According to r²SCAN+rVV10, Ba2Mg3CdSb4 (C222) has a density of 5.16 g/cm3, an E_hull (compound itself excluded from the hull) of 38 meV atom⁻¹ and a cohesive energy of 3.09 eV atom⁻¹.